NbCrMo$_{4}$N$_{6}$ (P3m1) was studied in PET-OMat-S (machine-learned potential), where its mean atomic volume equals 10.0 Å^3/atom.